Calculated properties

Task: estimate the MACE-MPA-0 (machine-learned potential) result for monoclinic Hf3ZrSSe7 [Cm, #8] (remark: doubtful: it includes the strain energy of another functional's geometry).
Answer: heat of formation -1.37 eV atom⁻¹

Task: estimate the HSE06 result for trigonal SrLi2Se2 [P-3m1, #164].
Answer: heat of formation -1.73 eV atom⁻¹